Calculated properties

## RhCo3 (P63/mmc)
BEEF-vdW results
electronic density of states near the Fermi level (within about 0.4 eV): 1.089 states/eV per atom
spin polarization near EF: -37.35 %
maximum local spin moment: 1.776 μ_B

## orthorhombic BaNb₄O₆ (Cmmm), chlorine atom occupying an oxygen lattice site (Cl_O) (4-fold site), 1 of 18 replaced
r2SCAN+D3(BJ) results
electronic density of states near the Fermi level (within about 0.4 eV): 0.276 states/eV per atom

## Ta₂Se, neutral vacant tantalum site (Va_Ta) (14-fold site) in a sheet, periodic cell with 54 atoms
optB88-vdW results
electronic density of states near the Fermi level (within about 0.4 eV): 0.571 states/eV per atom

## hexagonal Hf₄AuZnC₂ (P6̄m2), neutral zinc-on-hafnium antisite defect (Zn_Hf) (site 1 of 2), periodic cell with 32 atoms
r²SCAN results
electronic density of states near the Fermi level (within about 0.4 eV): 0.547 states/eV per atom

## SrPt4B (P6/mmm), neutral Pt vacancy (13-fold site), 36-atom cell
HSE06 results
electronic density of states near the Fermi level (within about 0.4 eV): 0.325 states/eV per atom

## Mg2AuIn (P4/mmm), neutral Mg vacancy, 32-atom cell
SOGGA results
electronic density of states near the Fermi level (within about 0.4 eV): 0.346 states/eV per atom

## orthorhombic ScPtZn (Cmcm), neutral interstitial boron atom (Bᵢ), periodic cell with 36 atoms
HSE06 results
electronic density of states near the Fermi level (within about 0.4 eV): 0.389 states/eV per atom

## tetragonal Mg₂YPt₉ (P4/mmm), cadmium atom occupying a magnesium lattice site (Cd_Mg), 1 of 4 replaced
optB88-vdW results
electronic density of states near the Fermi level (within about 0.4 eV): 0.787 states/eV per atom

## ZrCuSiAs (P4/nmm)
PBEsol results
electronic density of states near the Fermi level (within about 0.4 eV): 0.224 states/eV per atom

## Sn5Se6 (C2/m)
LAK results
electronic density of states near the Fermi level (within about 0.4 eV): 0.361 states/eV per atom

## hexagonal Zr₂PbC (P6₃/mmc), neutral vacant carbon site (Va_C), periodic cell with 32 atoms
LDA results
electronic density of states near the Fermi level (within about 0.4 eV): 0.502 states/eV per atom

## B2 CoAl (Pm-3m), V substituting for Al, 1 in 16
PBEsol results
electronic density of states near the Fermi level (within about 0.4 eV): 0.642 states/eV per atom

## tetragonal Mn₅NiS₈ (I4̄m2), iron atom occupying a manganese lattice site (Fe_Mn) (4-fold site), 1 of 10 replaced
HSE06 results
electronic density of states near the Fermi level (within about 0.4 eV): 0.238 states/eV per atom
spin polarization near EF: 98.23 %
total magnetization of the cell: 19 μ_B
maximum local spin moment: 3.935 μ_B

## cubic Sc₄Ir₇Ge₆ (Im3̄m), silver atom occupying an iridium lattice site (Ag_Ir) (6-fold site), x_Ag = 14.3%
HSE06 results
electronic density of states near the Fermi level (within about 0.4 eV): 0.298 states/eV per atom

## tetragonal CaAuCuGe₂ (I4̄m2)
LDA results
electronic density of states near the Fermi level (within about 0.4 eV): 0.324 states/eV per atom

## orthorhombic TiWB₂ (Pmc2₁), neutral boron interstitial (Bᵢ), periodic cell with 32 atoms
HSE06 results
electronic density of states near the Fermi level (within about 0.4 eV): 0.172 states/eV per atom

## Sr2AgCu3As4 (C222), Au substituting for Cu (4-fold site), 1 in 9
HSE06 results
electronic density of states near the Fermi level (within about 0.4 eV): 0.251 states/eV per atom

## triclinic La₃GaAl₃ (P1̄)
r²SCAN results
remark: doubtful: the cells may differ in a second way, such as a distortion that only some of them made, so their differences needn't come from the stated change
electronic density of states near the Fermi level (within about 0.4 eV): 0.594 states/eV per atom

## tetragonal Ti₂Ir₂Co₂ZnGa (P4̄m2), magnesium atom occupying a titanium lattice site (Mg_Ti) (site 2 of 2), 1 of 8 replaced
PBEsol results
electronic density of states near the Fermi level (within about 0.4 eV): 0.484 states/eV per atom
spin polarization near EF: 18.33 %
total magnetization of the cell: 1.844 μ_B
maximum local spin moment: 0.279 μ_B

## trigonal NbTi₂Si₃C₆ (P3m1), neutral niobium-on-silicon antisite defect (Nb_Si) (site 1 of 3), periodic cell with 48 atoms
r2SCAN+SOC results
electronic density of states near the Fermi level (within about 0.4 eV): 0.282 states/eV per atom

## triclinic Ag₅Zn₂Ga₄ (P1̄), neutral vacant silver site (Va_Ag) (site 3 of 3), periodic cell with 33 atoms
PBEsol results
electronic density of states near the Fermi level (within about 0.4 eV): 0.275 states/eV per atom

## trigonal Nb₃CrAl₂C₂ (P3m1)
MS1 results
electronic density of states near the Fermi level (within about 0.4 eV): 0.419 states/eV per atom

## trigonal Ti₂SiMoC₄ (P3m1), germanium atom occupying a carbon lattice site (Ge_C) (next to 1 Si and 3 Ti), 1 of 16 replaced
SG4 results
electronic density of states near the Fermi level (within about 0.4 eV): 0.419 states/eV per atom

## Nb3VGa2C2 (P3m1), Ge substituting for Ga (next to 6 Ga, 3 Nb and 3 V), 1 in 8
HSE06 results
electronic density of states near the Fermi level (within about 0.4 eV): 0.343 states/eV per atom

## hexagonal Ta₂NbMoSe₈ (P6̄m2), bismuth atom occupying a tantalum lattice site (Bi_Ta), x_Bi = 16.7%
SG4 results
electronic density of states near the Fermi level (within about 0.4 eV): 0.494 states/eV per atom

## tetragonal Sr₂Pt₄CuAl₃ (P4̄m2), nickel atom occupying a copper lattice site (Ni_Cu), 1 of 4 replaced
rev-vdW-DF2 results
electronic density of states near the Fermi level (within about 0.4 eV): 0.495 states/eV per atom

## tetragonal Ca₂Au₄AgAl₃ (P4̄m2), neutral vacant gold site (Va_Au) (site 1 of 3), periodic cell with 30 atoms
r2SCAN+rVV10 results
electronic density of states near the Fermi level (within about 0.4 eV): 0.397 states/eV per atom

## hexagonal Zr₂PtPdAl₂ (P6̄m2), gold atom occupying a palladium lattice site (Au_Pd), 1 of 6 replaced
TM results
electronic density of states near the Fermi level (within about 0.4 eV): 0.641 states/eV per atom

## D03 trimanganese silicide, iridium atom occupying a manganese lattice site (Ir_Mn) (next to 8 Mn), x_Ir = 16.7%
PBEsol results
electronic density of states near the Fermi level (within about 0.4 eV): 0.948 states/eV per atom
spin polarization near EF: 4.06 %
total magnetization of the cell: 6.873 μ_B
maximum local spin moment: 1.556 μ_B

## rhombohedral Y₈AsP₃Te₄ (R3̄m), scandium atom occupying an yttrium lattice site (Sc_Y) (next to 1 As, 2 P and 3 Te), 1 of 16 replaced
HSE06 results
electronic density of states near the Fermi level (within about 0.4 eV): 0.307 states/eV per atom

## cubic Ba₂HfFeO₆ (Fm3̄m)
HSE06 results
remark: doubtful: the run may have ended in a false, metastable or unconverged electronic or spin state
electronic density of states near the Fermi level (within about 0.4 eV): 0.000 states/eV per atom
maximum local spin moment: 1.904 μ_B

## Ge2Si5C (Amm2), neutral O interstitial, 32-atom cell
LDA results
electronic density of states near the Fermi level (within about 0.4 eV): 0.093 states/eV per atom